Computed values

Calculations on an O vacancy near the interface of Al2O3 on Ga-terminated GaAs(001) (4.7 Å into the amorphous Al2O3 from interface 2, the lower cation-terminated (001) face of GaAs against Al2O3, at a site bonded to 4 Al) with hybrid DFT (HSE06) (remark: one site in one model; a metastable level; this method missed its lab check) yield a trap energy E_T − E_V for the +1/0 transition, with respect to the GaAs valence band of 0.93 eV, an E_c − E(+1/0), GaAs of 0.32 eV, a (+1/0) charge transition level above the a-Al2O3 VBM of 3.67 eV and a depth of the (+1/0) defect level below the conduction band edge of amorphous Al2O3 of 1.77 eV.